Calculated properties

orthorhombic VRh₃Zn₂ [Cmmm]
functional: r²SCAN
average atomic basin volume of vanadium from Bader analysis: 8.9 Å3
average atomic basin volume of rhodium from Bader analysis: 16.6 Å3
average atomic basin volume of zinc from Bader analysis: 10.8 Å3

SrPd4Ga2 [P42/mnm]
functional: r²SCAN
average atomic basin volume of strontium from Bader analysis: 17.6 Å3
average atomic basin volume of palladium from Bader analysis: 19.2 Å3
average atomic basin volume of gallium from Bader analysis: 14.9 Å3

rhombohedral TlSrSeCl [R3m]
functional: r2SCAN+rVV10
average atomic basin volume of thallium from Bader analysis: 35.8 Å3
average atomic basin volume of strontium from Bader analysis: 19.1 Å3
average atomic basin volume of selenium from Bader analysis: 37.1 Å3
average atomic basin volume of chlorine from Bader analysis: 35.6 Å3

BaPuV2O8 [C2/m]
functional: r2SCAN+U
average atomic basin volume of barium from Bader analysis: 25.9 Å3
average atomic basin volume of plutonium from Bader analysis: 16.4 Å3
average atomic basin volume of vanadium from Bader analysis: 7.7 Å3
average atomic basin volume of oxygen from Bader analysis: 17.8 Å3

Cs2RbCu2Br6 [P-1]
functional: r2SCAN+U+rVV10
average atomic basin volume of cesium from Bader analysis: 39.8 Å3
average atomic basin volume of rubidium from Bader analysis: 29.5 Å3
average atomic basin volume of copper from Bader analysis: 14.6 Å3
average atomic basin volume of bromine from Bader analysis: 41.0 Å3

LaPd2O4 [I41/a]
functional: r²SCAN
average atomic basin volume of lanthanum from Bader analysis: 17.3 Å3
average atomic basin volume of palladium from Bader analysis: 14.0 Å3
average atomic basin volume of oxygen from Bader analysis: 11.4 Å3

Pt5Ge [C2/m]
functional: r²SCAN
average atomic basin volume of platinum from Bader analysis: 16.1 Å3
average atomic basin volume of germanium from Bader analysis: 11.8 Å3

monoclinic Rb₄U₃PuO₁₂ [C2/m]
functional: r2SCAN+U
average atomic basin volume of rubidium from Bader analysis: 22.3 Å3
average atomic basin volume of uranium from Bader analysis: 15.0 Å3
average atomic basin volume of plutonium from Bader analysis: 16.3 Å3
average atomic basin volume of oxygen from Bader analysis: 14.7 Å3